First-principles data

With r²SCAN+rVV10, we obtain for a (001)-oriented surface of B2S3 in #8 a surface energy γ of 0.1 J/m².
With DFT-r2SCAN, we obtain for a (010)-oriented surface of KGaO2 in #61 a surface energy γ of 1.1 J/m².
With DFT-r2SCAN, we obtain for a (010)-oriented surface of Sc2FeRu2Al in #63 a surface energy γ of 2.0 J/m².
Calculations on the (010) surface of KSnCl3 in Pnma with r²SCAN+rVV10 yield a surface energy γ of 0.1 J/m².
Calculations on the (100) surface of Zn3SbTe2 in Cmc21 with r²SCAN+rVV10 yield a surface energy γ of 0.4 J/m².
Calculations on a (0001)-oriented surface of Sb4Te in #166 with r²SCAN+D4 yield a surface energy γ of 0.2 J/m².
Calculations on the (100) surface of AgInGeS4 in Pnma with DFT-r2SCAN yield a surface energy γ of 0.3 J/m².
Calculations on a (110)-oriented surface of Gd2Ti2O7 in #227 with DFT-r2SCAN yield a surface energy γ of 1.2 J/m².
Calculations on a (110)-oriented surface of Ta4Ni4In3Ga in #215 (non-spin-polarized) with DFT-PBEsol yield a surface energy γ of 2.3 J/m².
Calculations on the (221) surface of Mg6Rh in Cmcm with DFT-r2SCAN yield a surface energy γ of 0.9 J/m².
With r²SCAN+rVV10, we obtain for a (110)-oriented surface of Ba3Ge(PF6)8 in #5 (remark: perhaps lowered by a distortion) a surface energy γ of 0.1 J/m².
With r²SCAN+rVV10, we obtain for a (110)-oriented surface of Ti2MoHg in #225 a surface energy γ of 2.2 J/m².
Calculations on the (212) surface of BaCdSe2 in Pnma with DFT-r2SCAN yield a surface energy γ of 0.5 J/m².
With DFT-r2SCAN, we obtain for a (211)-oriented surface of CuZnAl in #216 a surface energy γ of 1.0 J/m².
With DFT-r2SCAN, we obtain for a (010)-oriented surface of mullite-type Bi2Fe4O9 a surface energy γ of 0.8 J/m².
Calculations on a (001)-oriented surface of VNiPt2 in #59 (non-spin-polarized) with DFT-r2SCAN yield a surface energy γ of 2.0 J/m².
Calculations on a (100)-oriented surface of ordered TlBr0.25Cl0.75 in #229 with r²SCAN+rVV10 yield a surface energy γ of 0.3 J/m².
With r²SCAN+rVV10, we obtain for a (100)-oriented surface of Sr3Al2N4 in #52 a surface energy γ of 1.4 J/m².
With DFT-r2SCAN, we obtain for a (100)-oriented surface of Li2Nb4O11 in #15 a surface energy γ of 0.8 J/m².
With r²SCAN+rVV10, we obtain for a (001)-oriented surface of Pb2MgZn7Sn2O8 in #1 a surface energy γ of 0.4 J/m².
Calculations on the (011) surface of Pt17Ge9 in Amm2 with DFT-r2SCAN yield a surface energy γ of 1.3 J/m².
Calculations on the (10-11) surface of ScNi3Cu2 in P63mc (no spin) with DFT-r2SCAN yield a surface energy γ of 2.0 J/m².
Calculations on a (210)-oriented surface of CaO2 in #205 with r²SCAN+rVV10 yield a surface energy γ of 1.0 J/m².
Calculations on the (310) surface of Ba3PbSe4 in Pm-3m with r²SCAN+rVV10 yield a surface energy γ of 0.5 J/m².
With DFT-r2SCAN, we obtain for the (013) surface of RhPtSb in Pnma a surface energy γ of 1.2 J/m².
Calculations on a (001)-oriented surface of Ta2WAu2 in #139 with r²SCAN+rVV10 yield a surface energy γ of 2.2 J/m².
With r²SCAN+rVV10, we obtain for a (141)-oriented surface of CsOsO4 in #60 a surface energy γ of 0.2 J/m².
With DFT-r2SCAN, we obtain for a (001)-oriented surface of La5Th3Ge6 in #38 a surface energy γ of 0.9 J/m².
Calculations on the (112) surface of ZrTiBi in I4/mmm with r²SCAN+rVV10 yield a surface energy γ of 1.3 J/m².
With r²SCAN+rVV10, we obtain for a (111)-oriented surface of ThHfO4 in #13 a surface energy γ of 1.5 J/m².
Calculations on a (213)-oriented surface of Ti3Bi in #139 with DFT-PBEsol (remark: perhaps lowered by a distortion) yield a surface energy γ of 1.4 J/m².
Calculations on the (101) surface of KBaPdTaO6 in Pnnm with r²SCAN+rVV10 yield a surface energy γ of 1.5 J/m².